According to PET-MAD-S 1.6 (machine-learned potential), an ultrathin sheet of GeSSe has an energy of formation of -0.20 eV/atom.